| formula | symmetry | case | functional | remark | energy of formation [eV] |
|---|---|---|---|---|---|
| Ge<sub>7</sub>Si<sub>4</sub>Sn | Pm | neutral Ge vacancy (site 2 of 7), supercell size: 24 atoms, reference: pure elements | LDA | doubtful: it includes the strain energy of another functional's geometry | 2.38 |
| IrLaO<sub>6</sub>Sb | P312 | neutral F interstitial defect, supercell size: 27 atoms, reference: pure elements | LDA | doubtful: it includes the strain energy of another functional's geometry | -1.67 |